At the r2SCAN level, Ag₅Br₅F₂ in C2/m, No. 12 shows an average Bader charge of Ag of 0.69 e, an average Bader charge of Br of -0.38 e and an average Bader charge of F of -0.76 e.
According to r2SCAN, Pr₂Cu₂Cd in C2/m, No. 12 has an average Bader charge of Pr of 1.32 e, an average Bader charge of Cu of -0.86 e and an average Bader charge of Cd of -0.92 e.